hexagonal NdAuGe (P6<sub>3</sub>mc, No. 186), holes
functional: r2SCAN with spin–orbit coupling
remark: The undoped crystal's own electrons and holes change the coefficient by 10 μV/K or more up to 10²⁰ per cm³ at 300 K, up to 10²¹ at 600 K and up to 10²¹ at 900 K, and the second set's often at heavier doping and lower temperature too. Those values, of which some even have their sign reversed, hang on the overlap, and on giving electrons and holes the same relaxation time. r2SCAN can close a real gap
Seebeck coefficient at 300 K (doping 1e+18 per cm³): -9 μV/K
Seebeck coefficient at 300 K (doping 1e+19 per cm³): -9 μV/K
Seebeck coefficient at 300 K (doping 1e+20 per cm³): -8 μV/K
Seebeck coefficient at 300 K (doping 1e+21 per cm³): 7 μV/K